DFT results

HSE06 with spin–orbit coupling run on vacancy-ordered double perovskite Cs2TeCl6, holes finished: maximum PF/τ at 300 K = 20 ×10¹⁰ W/(m K² s), maximum PF/τ at 600 K = 28 ×10¹⁰ W/(m K² s), maximum PF/τ at 900 K = 30 ×10¹⁰ W/(m K² s)
r2SCAN+U run on Ba3NiSn2O9 in P-3m1, at 600 K finished: ω at 50% κph accumulation = 63 1/cm, ω at 90% κph accumulation = 247 1/cm
r²SCAN run on NaPrO2 in I41/amd, tetragonal, calculated at 300 K finished: intragrain lattice thermal conductivity along a for a grain size of 100 nm = 3.9 W/mK, κL ∥ b (within one 100 nm grain) = 3.9 W/mK, lattice thermal conductivity κL of an individual 100 nm crystallite along the c axis = 4.1 W/mK
r²SCAN run on SrTa2V2O11 in Cm, monoclinic (remark: has imaginary modes) finished: wavenumber of the most imaginary phonon mode = -40 1/cm, high-frequency edge of the phonon DOS = 1045 1/cm, highest Γ-point LO phonon wavenumber = 1045 1/cm
r2SCAN with spin–orbit coupling run on Fe3Al2Si3 in P-1, triclinic, mobile electrons (remark: The undoped crystal's own electrons and holes change the coefficient by 10 μV/K or more up to 10¹⁸ per cm³ at 300 K, up to 10²⁰ at 600 K and up to 10²¹ at 900 K, and the second set's often at heavier doping and lower temperature too. Those values, of which some even have their sign reversed, hang on the gap, and on giving electrons and holes the same relaxation time. HSE06 gives these bands a gap of 1.00 eV) finished: Seebeck coefficient S at T = 300 K and doping concentration 1e+18 cm⁻³ = -707 μV K⁻¹, Seebeck coefficient S at T = 300 K and doping concentration 1e+19 cm⁻³ = -523 μV K⁻¹, Seebeck coefficient S at T = 300 K and doping concentration 1e+20 cm⁻³ = -329 μV K⁻¹, Seebeck coefficient S at T = 300 K and doping concentration 1e+21 cm⁻³ = -155 μV K⁻¹
r2SCAN+rVV10 and r2SCAN run on BaLaCuSe3 in Pnma finished: electron Fröhlich parameter αe = 1.60, Eb (electron polaron) = 36 meV, electron effective mass including polaronic renormalisation = 0.86 m_e, Fröhlich α (holes) = 1.95, E_bind of the hole polaron = 44 meV, polaron mass for holes = 1.5 m_e
HSE06 with spin–orbit coupling run on alpha-Bi2O3, holes finished: Seebeck coefficient S at T = 900 K and doping concentration 1e+18 cm⁻³ = 749 μV K⁻¹, Seebeck coefficient S at T = 900 K and doping concentration 1e+19 cm⁻³ = 550 μV K⁻¹, Seebeck coefficient S at T = 900 K and doping concentration 1e+20 cm⁻³ = 354 μV K⁻¹, Seebeck coefficient S at T = 900 K and doping concentration 1e+21 cm⁻³ = 174 μV K⁻¹
HSE06 with spin–orbit coupling run on Bi3TaO7 in C2221, orthorhombic, mobile electrons finished: maximum PF/τ at 300 K = 13 ×10¹⁰ W/(m K² s), maximum PF/τ at 600 K = 21 ×10¹⁰ W/(m K² s), maximum PF/τ at 900 K = 25 ×10¹⁰ W/(m K² s)
r²SCAN run on LaSiP3 in P21/c, monoclinic, calculated at 600 K finished: ω at 50% κph accumulation = 46 1/cm, ω at 90% κph accumulation = 134 1/cm
HSE06 with spin–orbit coupling run on Zn2SeS in R3m, rhombohedral, holes finished: Seebeck coefficient S at T = 900 K and doping concentration 1e+18 cm⁻³ = 643 μV K⁻¹, Seebeck coefficient S at T = 900 K and doping concentration 1e+19 cm⁻³ = 446 μV K⁻¹, Seebeck coefficient S at T = 900 K and doping concentration 1e+20 cm⁻³ = 262 μV K⁻¹, Seebeck coefficient S at T = 900 K and doping concentration 1e+21 cm⁻³ = 121 μV K⁻¹
r²SCAN run on CuAlGeSe4 in I-4 finished: square root of the c-axis mean-square displacement (MSD) of Cu at 298 K = 0.131 angstrom, rms vibrational amplitude of copper in a direction perpendicular to c at 298 K = 0.125 angstrom, square root of the c-axis mean-square displacement (MSD) of Al at 298 K = 0.096 angstrom, rms vibrational amplitude of aluminum in a direction perpendicular to c at 298 K = 0.105 angstrom, square root of the c-axis mean-square displacement (MSD) of Ge at 298 K = 0.095 angstrom, rms vibrational amplitude of germanium in a direction perpendicular to c at 298 K = 0.093 angstrom
r2SCAN+U run on Sr2FeAlO6 in P4/mmm, tetragonal, calculated at 300 K finished: ω at 50% κph accumulation = 98 1/cm, ω at 90% κph accumulation = 347 1/cm